Computed values

AlGa3P4 in P-43m, -2.4% biaxial strain in the (001) plane by GGA-PBEsol -> harmonic mean of the directional hole effective masses 0.250 m_0, E_strain 10.76 meV atom⁻¹, average in-plane stress (σxx + σyy)/2 (tensile > 0) -3.562 GPa
Al2Se3 in R-3c by GGA-PBE -> harmonic mean of the directional hole effective masses 0.508 m_0
ordered Sn0.75Ge0.25O2 in C2/m by GGA-PBE -> harmonic mean of the directional hole effective masses 1.502 m_0
gamma-phosphorus(V) nitride, under biaxial strain of +1.2% in the (001) plane by GGA-PBEsol (remark: doubtful) -> harmonic mean of the directional hole effective masses 0.985 m_0
Sc4Al3N7 in R-3m, -4.5% biaxial strain in the (0001) plane by r²SCAN -> harmonic mean of the directional hole effective masses 0.525 m_0, E_strain 81.05 meV atom⁻¹, average in-plane stress (σxx + σyy)/2 (tensile > 0) -30.63 GPa
AlB2N3 in Cmc2_1 by GGA-PBE (remark: doubtful) -> harmonic mean of the directional hole effective masses 1.090 m_0
InBiO2S in I4mm by r²SCAN (remark: doubtful) -> harmonic mean of the directional hole effective masses 0.989 m_0
Sn2CaBaO6 in P4/mmm by GGA-PBEsol (remark: doubtful) -> harmonic mean of the directional hole effective masses 1.698 m_0
AgLuK2I6 in Fm-3m by r²SCAN -> harmonic mean of the directional hole effective masses 0.491 m_0
Pt2Ti2GeSi in R3m, under biaxial strain of +1% in the (11-20) plane by GLLB-SC -> harmonic mean of the directional hole effective masses 0.661 m_0
Sr2Zr7O16 in R-3 by GGA-PBE -> harmonic mean of the directional hole effective masses 2.996 m_0
AlGaCu2O4 in P-3m1, under biaxial strain of +1% in the (0001) plane by GGA-PBEsol (remark: doubtful) -> harmonic mean of the directional hole effective masses 3.711 m_0
ordered Ge0.2Si0.8 in R3m by GGA-PBE -> harmonic mean of the directional hole effective masses 0.193 m_0
Al2GaInSe6 in Cm by MS2 (remark: doubtful) -> harmonic mean of the directional hole effective masses 0.709 m_0
PbZrO3 in Pm-3m by GGA-PBE (remark: doubtful) -> harmonic mean of the directional hole effective masses 1.645 m_0
SrHfO2F2 in R3m by WC (remark: doubtful) -> harmonic mean of the directional hole effective masses 7.779 m_0
TiCa2GeN4 in I-4, (001)-plane biaxial strain: -3%, cell clamped out of plane by GGA-PBE -> harmonic mean of the directional hole effective masses 2.041 m_0, E_strain 26.64 meV atom⁻¹, average in-plane stress (σxx + σyy)/2 (tensile > 0) -10.73 GPa
Hf2BaSrO6 in P4/mmm by PBEsol+U (remark: doubtful) -> harmonic mean of the directional hole effective masses 1.231 m_0
ordered WS0.75Se1.25 in P3m1 by GFN1-xTB (tight binding) -> harmonic mean of the directional hole effective masses 0.772 m_0
BiLiCl4 in C2/m by PBE+D3(BJ) (remark: doubtful) -> harmonic mean of the directional hole effective masses 1.571 m_0
PbZrGeSiO8 in P2 by GGA-PBE (remark: doubtful) -> harmonic mean of the directional hole effective masses 1.383 m_0
Zr2HfBa3O9 in Cmmm, under biaxial strain of +3% in the (001) plane by GGA-PBEsol (remark: doubtful) -> harmonic mean of the directional hole effective masses 1.224 m_0
Ti2SiN4 in Cc by GGA-PBEsol (remark: doubtful) -> harmonic mean of the directional hole effective masses 2.216 m_0
Sr4PtO6 in R-3c, -1% uniaxial strain along [1-100] by GGA-PBEsol (remark: doubtful) -> harmonic mean of the directional hole effective masses 1.453 m_0